Simulation summary

At the PBEsol+D3(BJ) level, Ca$_{4}$ZnCdN$_{4}$ (calcium zinc cadmium nitride) (Cmmm) (remark: doubtful: it includes the strain energy of another functional's geometry) shows a ΔE$_{mix}$ vs. I4/mmm Ca$_{2}$ZnN$_{2}$ and I4/mmm Ca$_{2}$CdN$_{2}$ of 6.202 meV per atom.